DFT results

## bare Si(001)-2×1 in a supercell containing four dimers, reaction BH3(g) → BH2* + H* (dissociative adsorption) at the two atoms of one dimer (bare Si and bare Si), surface supercell of 1.18 nm²
RPBE//r2SCAN+rVV10 results
remark: not checked against measurements
E$_{ads}$ of the unreacted molecule (negative = bound): -1.64 eV
reaction energy ΔE, separated reactants → product: -1.61 eV